DFT results

## CsRbSc2S4 [Pm]
GGA-PBEsol results
E_mix (ref. CsScS2 and RbScS2, both R3m): 4.587 meV atom⁻¹